First-principles data

Q: What does PBE+D3(BJ) give for a substitutional Cl impurity at the O site (Cl_{O}) (site 2 of 2) in In₃GaO₆ in R3 (1/24 substitution) (remark: doubtful: it includes the strain energy of another functional's geometry)?
A: The substitution energy E_sub is 2.9 eV.

Task: estimate the DFT (PBE) result for a (001) film of ZrO2 (about 8 Å thick).
Answer: electron affinity 3.1 eV

Task: estimate the DFT (PBE) result for neutral antisite Zn on the Mg sublattice (Zn_{Mg}) in MgCdZnO₃ in P3m1 (supercell size: 24 atoms, reference: pure elements).
Answer: formation energy 2.8 eV

Task: estimate the DFT (PBEsol) result for the MgHg₃ZnTe₅ (100) surface in Imm2 (9.1-Å-thick slab).
Answer: ionization potential 5.1 eV

Q: What does rev-vdW-DF2 give for the In₂TeS (100) surface in Pmn2₁ (4.2-Å-thick slab) (remark: doubtful: it includes the strain energy of another functional's geometry)?
A: The surface energy per unit area is 0.2 J m⁻².

Task: estimate the DFT (PBE) result for neutral Li at an interstitial site (Liᵢ) in TiSn₂Se₆ in R-3 (supercell of 36 atoms).
Answer: DOS near E_F (about ±0.4 eV) 0.407 states/eV per atom

Q: What does PBE+D3(BJ) give for a neutral vacant As site (Va_{As}) (site 4 of 4) in Ga₅PAs₄ in Cm (supercell size: 30 atoms, reference: pure elements) (remark: doubtful: it includes the strain energy of another functional's geometry)?
A: The formation energy is 3.1 eV.

Task: estimate the PBE+D3(BJ) result for a two-dimensional structure of Hf₂ZrSe₅Te in Cm (1L).
Answer: formation energy from the elements -1.1 eV atom⁻¹

Q: What does PET-OMAD-S+D3(BJ) (machine-learned potential) give for a two-dimensional structure of Sb₂Se₂Te in R3m (2L)?
A: The cleavage energy is 0.7 J m⁻².

Q: What does DFT (PBE) give for breithauptite (NiSb) in P63/mmc?
A: The formation energy from the elements is -0.3 eV atom⁻¹.
Experimentally, it has a formation enthalpy of -66.2 kJ/mol (NiAs type, 298 K).

Task: estimate the DFT (PBEsol) result for InGa₃Al₂N₆ in P3m1.
Answer: computed max. energy gap near E_F 0.959 eV and computed energy of the lowest unoccupied state relative to the highest occupied state 0.959 eV

Task: estimate the DFT (PBEsol) result for a substitutional In impurity at the Zn site (In_{Zn}) in TiPdZn₂ in P4/mmm (25% In doping).
Answer: a-axis lattice constant 2.912 angstrom, lattice constant c 7.202 angstrom, average distance from the impurity site to the 13 nearest atoms 2.883 angstrom and lattice volume change on a per-atom basis 6.103 %

Q: What does PBE+D3(BJ) give for a two-dimensional structure of orthorhombic Ta₂NiSe₅ (1L)?
A: The cleavage energy is 0.5 J m⁻².

Task: estimate the HSEsol result for the SiGe (010) surface in Cm (6.0 Å film with H-terminated surfaces).
Answer: computed smallest direct gap 2.096 eV

Task: estimate the DFT-LDA result for a substitutional B impurity at the Al site (B_{Al}) in Al₂Cu in Immm (1/18 substitution).
Answer: DOS near E_F (about ±0.4 eV) 0.313 states/eV per atom

Task: estimate the r2SCAN meta-GGA result for a slab model of the (001) surface of Mo (slab thickness of about 8 Å).
Answer: workfunction 3.9 eV

Q: What does HSE06 hybrid DFT give for the B20 RuSi (001) surface (9.4-Å-thick slab)?
A: The workfunction is 4.8 eV.

Q: What does DFT (PBEsol) give for a slab model of the (11-20) surface of WP (slab thickness of about 10 Å)?
A: The workfunction is 4.8 eV.

Q: What does MACE-MPA-0 (machine-learned potential) give for neutral antisite As on the In sublattice (As_{In}) (next to 1 As and 5 Br) in a sheet of Bi₂In₂As₃Br₃ (supercell size: 20 atoms, reference: pure elements) (remark: doubtful: it includes the strain energy of another functional's geometry)?
A: The formation energy is 1.2 eV.

Task: estimate the DFT (PBE) result for Al₄PAs₃ in Cm.
Answer: V/N 23 Å³ per atom

Q: What does r2SCAN meta-GGA give for a two-dimensional structure of Mn₂PAsS₆ in Cm (1L)?
A: The total magnetic moment per atom is 0.8 Bohr magnetons per atom.

Q: What does HSE06@PBE give for a neutral vacant S site (Va_{S}) in defect chalcopyrite CdAl₂S₄ (supercell of 35 atoms)?
A: The computed max. energy gap near E_F is 3.018 eV and the computed energy of the lowest unoccupied state relative to the highest occupied state is 3.018 eV.
As measured, undoped CdAl2S4 (tetragonal, I-4) has a band gap of 4.2 eV (approximate).

Task: estimate the optB86b-vdW result for the NbWC₂ (110) surface in P4/mmm (6.6-Å-thick slab).
Answer: workfunction 4.3 eV

Q: What does DFT (PBEsol) give for PbAs2O6 in P-31m?
A: The computed band gap is 2.2 eV.

Task: estimate the rigid-ion Morse (force field) result for Sc₃AlO₆ in R3.
Answer: incompressibility 220 GPa

Q: What does r2SCAN meta-GGA give for a neutral vacant Ta site (Va_{Ta}) in TaWMo₂N₄ in P2/m (supercell of 32 atoms)?
A: The DOS near E_F (about ±0.4 eV) is 0.417 states/eV per atom.

Task: estimate the DFT (PBEsol) result for GeSiO₄ in Cmmm.
Answer: computed band gap 3.0 eV

Task: estimate the r2SCAN+rVV10+SOC result for a neutral S vacancy (site 6 of 7) in Mo3ReS7Te in P3m1 (36-atom cell, from the pure elements) (remark: doubtful: it includes the strain energy of another functional's geometry).
Answer: formation energy 3.3 eV

Q: What does DFT (PBE) give for MgS2 in R-3m?
A: The V/N is 21 Å³ per atom.

Q: What does HSE06@PBE give for CdZn4Te5 in Cm?
A: The computed band gap is 1.8 eV.

Q: What does r2SCAN meta-GGA give for the TiTaCN (11-20) surface in R3m (6.1-Å-thick slab) (remark: doubtful: it includes the strain energy of another functional's geometry)?
A: The surface energy per unit area is 3.2 J m⁻².

Task: estimate the DFT (PBEsol) result for the (100) surface of Y2Ni2Al in Immm (8.3 Å film).
Answer: surface energy per unit area 1.5 J m⁻²